When RbCs3Sb2F10 (space group #38) is calculated with r2SCAN, the relative permittivity εr (electronic contribution, averaged over directions) is 2.393 and the long-wavelength index of refraction (isotropic average) is 1.547.
When CdGePBi (space group #24) is calculated with LDA, the bulk modulus B is 54 GPa.
We ran r2SCAN on SrPbTe2 (space group R-3m) and found that its lowest Γ-point phonon frequency excluding acoustic modes (imaginary reported as negative) is 46.97 cm-1, its average lattice thermal conductivity at 300 K is 1.207 W/mK, its κL,c(300 K) is 1.242 W/mK and its mean κ_lat of the monoisotopic crystal at T = 300 K is 1.211 W/mK.
We ran r2SCAN on PbCuAgSiTe4 (space group #82) and found that its lowest Γ-point phonon frequency excluding acoustic modes (imaginary reported as negative) is 16.49 cm-1.
We ran revPBE0 on Al3Sc2GaN6 (space group #156) and found that its computed min. direct gap is 3.308 eV.
We ran r2SCAN on GaRhZnTi (space group #119) and found that its crystal density is 8.343 g/cm3, its avg. NN distance rNN is 2.645 angstrom, its a is 4.389 angstrom, its cell length c is 5.909 angstrom and its mean Zn-site bond distance (CN = 12) is 2.773 angstrom.
When AlBAs2 (space group #115) is calculated with r2SCAN, the lowest Γ-point phonon frequency excluding acoustic modes (imaginary reported as negative) is 84.74 cm-1.
We ran PBEsol on Cd3CaF8 (space group #221) and found that its maximum zone-centre vibrational frequency of the computational cell is 393.9 cm-1 and its ΔH_mix relative to CaF2 (Fm-3m) and CdF2 (Fm-3m) is 1.606 meV atom⁻¹.
When NaKCs2OAt2 (space group #71) is calculated with PBEsol (remark: doubtful: the cell and its end members may not have kept one structure), the ΔH_mix relative to Cs2Na2OAt2 (I4/mmm) and Cs2K2OAt2 (I4/mmm) is -1.602 meV atom⁻¹.
When LaZnSi (space group P-6m2) (+1% biaxial strain in the (0001) plane) is calculated with r2SCAN (remark: without LO-TO splitting), the ω_max(Γ) is 305 cm-1.
We ran HSE06 on TiHfN2O (space group #107) and found that its atomic volume is 15.6 Å³ per atom.
We ran rSCAN on Pt2Zr3 (space group #164) and found that its DOS within ~0.2 eV of EF is 0.972 states/eV per atom.
When ZnPdRhIn (space group #216) (using the CdRhPdZn cell parameters) is calculated with r2SCAN+rVV10, the computed E_gap is 0.00 eV.
We ran MACE-MPA-0 (machine-learned potential) on BiLi4K2Sb (space group #25) (-2.25% uniaxial deformation along [001], cell otherwise fixed) and found that its lowest Γ-point phonon frequency excluding acoustic modes (imaginary reported as negative) is 60.68 cm-1.
When Al8Pt3Hg (space group #221) is calculated with MACE-MPA-0 (machine-learned potential), the atomic volume is 18.1 Å³ per atom.
When A15 AlV3 (-0.75% strain applied along the [110] axis) is calculated with PBEsol, the crystal density is 5.558 g/cm3, the avg. NN distance rNN is 2.372 angstrom, the shortest V nearest-neighbour distance is 2.204 angstrom, the longest V bond length in the first coordination shell is 3.011 angstrom and the mean strain normal to the load axis is 0.471 %.